| compound | symmetry | method | shear modulus [GPa] | Young's modulus [GPa] | Poisson ratio | density [g/cm³] | hydrostatic bulk modulus [GPa] | universal anisotropy index |
|---|---|---|---|---|---|---|---|---|
| PbZn4SiTeO10 | Pnma | r2SCAN | 52.2 | 136 | 0.30 | 6.17 | 116 | 0.06 |
| TaNi9As2 | P4/mmm | r2SCAN | 78.6 | 209 | 0.33 | 10.3 | 205 | 0.14 |
| Sc3Si2 | P4/mbm | r2SCAN | 68.1 | 165 | 0.21 | 3.27 | 94.2 | 0.23 |
| CaNF | C2/m | r2SCAN | 34.1 | 89.5 | 0.31 | 2.98 | 76.2 | 0.93 |
| CuV2Se4 | Pm | r2SCAN | 28.6 | 74.3 | 0.30 | 5.65 | 61.6 | 0.45 |
| Rh7Ga | Fm-3m | r2SCAN | 133 | 342 | 0.28 | 12 | 263 | 0.44 |
| LaZnC (lanthanum zinc carbide) | C2/m | r2SCAN | 16.6 | 45.8 | 0.38 | 5.88 | 61.4 | 3.4 |
| Ca2NiRhN2 (calcium nickel rhodium nitride) | Pmmm | r2SCAN | 57.0 | 147 | 0.29 | 4.83 | 105 | 1.9 |